First-principles data

transition-state theory on r²SCAN+rVV10 gives butanethiol adsorbed on methylated a-SiO2 representing SiOCH, with surface densities of 2.8 nm⁻² for Si-CH3 and 1.4 nm⁻² for OH (in-plane cell area 1.45 nm², pressure of the gas 10 Pa) (remark: not checked against measurements; one patch of a glass that a learned potential made; the slab may have a lower form) a base-10 logarithm of the equilibrium fractional coverage of the intact adsorbate at 250 °C, without reactions of -6.4.
transition-state theory on optB88-vdW//r²SCAN+rVV10 gives dimethylbis(methylcyclopentadienyl)hafnium adsorbed on amorphous Al2O3 surface bearing 7.2 OH groups per nm² (in-plane cell area 2.22 nm², pressure of the gas 10 Pa) (remark: not checked against measurements; includes a surface proton's move; one patch of a glass that a learned potential made; the slab has a lower form) a base-10 logarithm of the equilibrium fractional coverage of the intact adsorbate at 250 °C, without reactions of -3.5.
transition-state theory on ωB97M-V//r²SCAN+rVV10 predicts that Mo(CO)6 adsorbed on amorphous Ta2O5 surface bearing 4.7 OH groups per nm² (in-plane cell area 1.27 nm², pressure of the gas 10 Pa) (remark: not checked against measurements; one patch of a glass that a learned potential made; the slab has a lower form) has a base-10 logarithm of the equilibrium fractional coverage of the intact adsorbate at 250 °C, without reactions of -5.9.
transition-state theory on rev-vdW-DF2//r²SCAN+rVV10 gives H2 adsorbed on clean Ru(10-10) (in-plane cell area 0.92 nm², pressure of the gas 10 Pa) (remark: this method missed its lab check on desorption; its electronic state is in doubt; r2SCAN+rVV10's magnetism here may be an artefact; the adsorbed molecule has a nearly broken bond) a base-10 logarithm of the equilibrium fractional coverage of the intact adsorbate at 250 °C, without reactions of -4.1.
transition-state theory on HSE06-D3(BJ)//r²SCAN+rVV10 predicts that (cyclopentadienyl)tris(dimethylamido)hafnium adsorbed on a full inhibitor layer of butylamine (bound by BuNH2 + OH* → C4H10N* + H2O; 4.2 per nm²) on amorphous HfO2 surface bearing 6.7 OH groups per nm² (in-plane cell area 1.19 nm², pressure of the gas 10 Pa) (remark: not checked against measurements; one patch of a glass that a learned potential made; with estimated vibrations) has a base-10 logarithm of the equilibrium fractional coverage of the intact adsorbate at 250 °C, without reactions of -8.0.
transition-state theory on r²SCAN+rVV10 gives bis(ethylcyclopentadienyl)ruthenium adsorbed on a full inhibitor layer of HCOOH (bound by HCOOH + NH2* → CHO2* + NH3; 4.3 per nm²), less one molecule per cell, on amorphous Si3N4 with 4.3 NH2 and 4.3 NH per nm² (1.16 nm² cell, gas at 10 Pa) (remark: not checked against measurements; crowded by its periodic images; one patch of a glass that a learned potential made; the slab has a lower form; with estimated vibrations) a base-10 logarithm of the equilibrium fractional coverage of the intact adsorbate at 250 °C, without reactions of -5.2.
transition-state theory on rev-vdW-DF2//r²SCAN+rVV10 predicts that bis(ethylcyclopentadienyl)ruthenium adsorbed on a full inhibitor layer of hexafluoroacetylacetone (enol) (bound by Hhfac → C5HO2F6* + ½ H2; 2.7 per nm²) on bare Cu(111) (1.48 nm² cell, gas at 10 Pa) (remark: not checked against measurements; the inhibitors move aside, over an unknown barrier; with estimated vibrations) has a base-10 logarithm of the equilibrium fractional coverage of the intact adsorbate at 250 °C, without reactions of -10.9.
transition-state theory on rev-vdW-DF2//r²SCAN+rVV10 predicts that Ge2H6 adsorbed on clean p(2×2)-reconstructed Si(100) surface with asymmetric dimers (in-plane cell area 1.18 nm², pressure of the gas 10 Pa) (remark: this method missed its lab check on desorption) has a base-10 logarithm of the equilibrium fractional coverage of the intact adsorbate at 250 °C, without reactions of -6.1.
transition-state theory on optB88-vdW//r²SCAN+rVV10 predicts that bis(ethylbenzene)molybdenum adsorbed on a full inhibitor layer of trimethoxy(propyl)silane (bound by Si(nPr)(OMe)3 → SiC5H13O2* + CH3O*; 1.7 per nm²), less one molecule per cell, on bare TiN(100) (1.78 nm² cell, gas at 10 Pa) (remark: not checked against measurements; its electronic state is in doubt; with estimated vibrations) has a base-10 logarithm of the equilibrium fractional coverage of the intact adsorbate at 250 °C, without reactions of -4.2.
transition-state theory on r²SCAN+rVV10 predicts that NH3 adsorbed on a full inhibitor layer of (dimethylamino)trimethylsilane (bound by SiMe3(NMe2) → SiC5H14N* + ½ H2; 2.0 per nm²) on bare W(110) (1.48 nm² cell, gas at 10 Pa) (remark: this method missed its lab check on layers' densities and losses; includes a rearrangement of the surface) has a base-10 logarithm of the equilibrium fractional coverage of the intact adsorbate at 250 °C, without reactions of -8.8.
transition-state theory on r²SCAN+rVV10 gives tetrakis(dimethylamido)hafnium adsorbed on a full inhibitor layer of aniline (bound by aniline + OH* → C6H6N* + H2O; 2.7 per nm²) on amorphous MoO3 with 4.1 OH per nm² (a model of molybdenum's native oxide) (1.46 nm² cell, gas at 10 Pa) (remark: not checked against measurements; one patch of a glass that a learned potential made; with estimated vibrations) a base-10 logarithm of the equilibrium fractional coverage of the intact adsorbate at 250 °C, without reactions of 0.0.
transition-state theory on optB88-vdW//r²SCAN+rVV10 predicts that MoCl5 adsorbed on a full inhibitor layer of pyrrole (bound by pyrrole → C4H4N* + ½ H2; 4.6 per nm²) on bare Mo(110) (1.54 nm² cell, gas at 10 Pa) (remark: not checked against measurements; each molecule is taken to wait as the bound ion; the adsorbed precursor is ionized, so this holds only at about one per cell; with estimated vibrations) has a base-10 logarithm of the equilibrium fractional coverage of the intact adsorbate at 400 °C, without reactions of 0.0.
transition-state theory on rev-vdW-DF2//r²SCAN+rVV10 predicts that bis(ethylcyclopentadienyl)ruthenium adsorbed on a full inhibitor layer of butanethiol (bound by BuSH + OH* → C4H9S* + H2O; 2.7 per nm²), less one molecule per cell, on amorphous TiO2 surface bearing 4.1 OH groups per nm² (in-plane cell area 1.46 nm², pressure of the gas 10 Pa) (remark: not checked against measurements; one patch of a glass that a learned potential made; with estimated vibrations) has a base-10 logarithm of the equilibrium fractional coverage of the intact adsorbate at 250 °C, without reactions of -8.1.